| Compound | Symmetry | System | Method | Remark | Result |
|---|---|---|---|---|---|
| triclinic Cd3 Sb3 Tl2 | No. 2 | lead substituting for antimony (next to 3 Cd and 1 Sb), on 1 of 12 sublattice sites | DFT-r2SCAN | - | calculated electronic gap between occupied and empty levels 0.000 eV |
| tetragonal Ba1 Ca1 Ni2 Si2 | No. 99 | lutetium substituting for barium, on 1 of 4 sublattice sites | DFT-PBEsol | - | mean density of states in a window of roughly ±0.4 eV centred on E$_{F}$ 0.713 states/eV per atom |
| monoclinic Ge1 Sb1 Te3 | No. 11 | freestanding sheet, 2-layer-thick film | r²SCAN+rVV10 | doubtful | mean density of states in a window of roughly ±0.2 eV centred on E$_{F}$ 0.511 states/eV per atom |
| triclinic Ga1 O2 P1 S2 | No. 1 | arsenic substituting for phosphorus, on 1 of 6 sublattice sites | DFT-PBEsol | - | substitution energy E$_{sub}$ 2.4 eV |
| trigonal Mg1 Pb2 S3 | No. 164 | (11$\bar{2}$0) face, 12.0 Å slab | r²SCAN+SOC | doubtful: it includes the strain energy of another functional's geometry | surface formation energy 0.3 J/m2 |
| monoclinic Cs2 S1 Te2 Zn2 | No. 12 | (010) face, 11.0 Å slab | OFR2 | doubtful: it includes the strain energy of another functional's geometry | surface formation energy 0.3 J/m2 |
| AlB2-type TiB2 | P6/mmm | Re substituting for Ti, 1 in 8 | MS0 | doubtful: it includes the strain energy of another functional's geometry | substitution energy E$_{sub}$ 3.5 eV |
| monoclinic C6 Nb1 Ti5 | No. 10 | neutral vacant carbon site (site 1 of 4), 24 atoms per supercell, pure elements as reference | TM | doubtful: it includes the strain energy of another functional's geometry | defect formation energy 1.1 eV |